Simulation summary

Task: estimate the r2SCAN+D3(BJ) result for CuBiO2 (Pma2).
Answer: theoretical Eg^dir 1.264 eV

Task: estimate the HSE06 result for AuGaS2 (No. 122).
Answer: theoretical Eg^dir 1.088 eV and median optical excitation energy 6.262 eV

Task: estimate the GW (G₀W₀@HSE06) result for GaPbIO6 (No. 149).
Answer: theoretical Eg^dir 4.890 eV

Q: What does r2SCAN give for NaH3NBr (P21)?
A: The theoretical Eg^dir is 4.698 eV.

Task: estimate the evGW0@PBEsol result for GeH4 (No. 19).
Answer: theoretical Eg^dir 9.167 eV

Q: What does HSE06 give for rutile SnO2 (No. 136)?
A: The theoretical Eg^dir is 2.927 eV and the directional harmonic mean hole mass ⟨1/mh*⟩⁻¹ is 1.333 m0.
Experimentally, it has a band gap of 3.7 eV (rutile).

Task: estimate the RS-DDH result for Rb2LaBiSe4 (No. 10) (pressurized to 1 GPa).
Answer: theoretical Eg^dir 2.718 eV

Q: What does DD-r2SCANH give for NaAg2AlF6 (Fm-3m) (at 1.5 GPa)?
A: The theoretical Eg^dir is 7.117 eV.